{"formula": "monoclinic SrBiBS₄", "sg": "C2/m", "case": "biaxially strained by -2.4% in the (100) plane", "xc": "DFT (r2SCAN)", "computed band gap [eV]": 2.00}
{"formula": "cubic ordered GaSb₀.₇₅P₀.₂₅", "sg": "P4̄3m", "case": "-1.5% uniaxial strain parallel to [111]", "xc": "DFT (r2SCAN)", "strain-induced change in total energy [meV per atom]": 2.130, "σ (uniaxial, tension positive) [GPa]": -1.714}
{"formula": "tetragonal AgPd₂Sn", "sg": "P4mm", "xc": "hybrid DFT (HSE06)", "atomic volume [A^3/atom]": 17.5}
{"formula": "cubic PdCu₇", "sg": "Fm3̄m", "xc": "GFN1-xTB (tight binding)", "remark": "without LO-TO splitting", "highest-frequency Γ mode without LO–TO splitting [cm^-1]": 177}
{"formula": "orthorhombic LaGaSi", "sg": "Pmmm", "xc": "DFT (r2SCAN)", "density of states N(E) averaged over approximately EF ± 0.2 eV [states/eV per atom]": 0.278, "intraband plasma frequency ωp (isotropic average) [eV]": 2.981, "⟨ρλ⟩ (orientational average) [10⁻¹⁶ Ω m²]": 32.77}
{"formula": "YAu2In", "sg": "Fm-3m", "case": "on the lattice of ZrAu2In", "xc": "DFT (r2SCAN)", "remark": "doubtful", "⟨vF⟩ [10⁵ m/s]": 8.871}
{"formula": "Cu3Au-type NiPt₃", "xc": "r2SCAN+rVV10", "density of states N(E) averaged over approximately EF ± 0.2 eV [states/eV per atom]": 1.317, "⟨vF⟩ [10⁵ m/s]": 3.264, "maximum spin magnetic moment on a single atom [μB]": 1.020}
{"formula": "orthorhombic ScInZnSe₃", "sg": "Cmcm", "xc": "OFR2", "atomic volume [A^3/atom]": 23.8}
{"formula": "trigonal Th₂N₂Se", "sg": "P3̄m1", "case": "+1% uniaxial strain parallel to [11̄00]", "xc": "PBEsol+SOC", "strain-induced change in total energy [meV per atom]": 0.900, "σ (uniaxial, tension positive) [GPa]": 1.475}
{"formula": "SrSi2", "sg": "R-3m", "xc": "DFT (r2SCAN)", "remark": "doubtful", "intraband plasma energy for polarisation parallel to the c axis [eV]": 2.211}
{"formula": "monoclinic MgZn₄Te₂Se₃", "sg": "Cm", "xc": "DFT (r2SCAN)", "remark": "without LO-TO splitting", "highest-frequency Γ mode without LO–TO splitting [cm^-1]": 298}
{"formula": "orthorhombic MgCdInBi", "sg": "Pmmm", "case": "-1.6% uniaxial strain parallel to [001]", "xc": "MACE-MPA-0 (machine-learned potential)", "remark": "doubtful: it relaxed to a cell whose proportions differ from the given one's by over 8%", "lowest zone-centre optic mode frequency (negative when imaginary) [cm^-1]": 25.35}
{"formula": "tetragonal Mg₃BeP₂O", "sg": "P4/mmm", "xc": "MACE-MPA-0 (machine-learned potential)", "single-crystal elastic constant C11 [GPa]": 107.7, "single-crystal elastic constant C12 [GPa]": 47.52, "single-crystal elastic constant C13 [GPa]": 42.86, "single-crystal elastic constant C33 [GPa]": 219.3, "single-crystal elastic constant C44 [GPa]": -14.27}
{"formula": "monoclinic Sr₂LaTaO₆", "sg": "C2/m", "xc": "hybrid DFT (HSE06)", "average distance from the Sr site to its 5 nearest neighbors [angstrom]": 2.563}
{"formula": "trigonal La₂O₂Te", "sg": "P3̄m1", "xc": "PBEsol+SOC", "electron effective mass [m_e]": 0.69}
{"formula": "rhombohedral BaPtZn₂", "sg": "R3̄m", "xc": "DFT (PBEsol)", "atomic volume [A^3/atom]": 23.1}